{"formula": "InS3Sc", "sg": "R-3, #148", "xc": "r²SCAN+rVV10", "shear modulus G [GPa]": 32, "modulus of elasticity in tension [GPa]": 86}
{"formula": "Cd2MgTe4Zn", "sg": "I-4, #82", "xc": "HSE06 hybrid DFT", "largest eigenvalue of the κl tensor at 300 K (HSE06 + BTE) [W/m·K]": 5.45}